{"compound": "amorphous In-Zn mixed oxide with a molar In-to-Zn ratio of 1:1", "system": "O atom (bonded to 3 In and 1 Zn at 2.01 to 2.27 Å), defect-free, quenched sample 1", "method": "HSE06 on r²SCAN geometries", "remark": "such values missed their lab check; a learned potential made the glass", "¹⁷O quadrupolar coupling constant C_Q [MHz]": 0.92}